First-principles data

Compound & Space group & System & Functional & Remark & Result \\
\hline
SrCa$_{4}$O$_{5}$ (010) surface & C2/m & 6.8 Å thick & DFT (r2SCAN) & - & E$_{surf}$ 1.50 J/m2 \\
Ga$_{5}$Al$_{2}$As$_{6}$Sb & Cm & neutral antimony antisite on the arsenic site (site 6 of 6), 42-atom cell, chemical potentials of the pure elements & DFT (PBEsol) & doubtful: it relaxed to a cell whose proportions differ from the given one's by over 8% & energy of formation 0.52 eV \\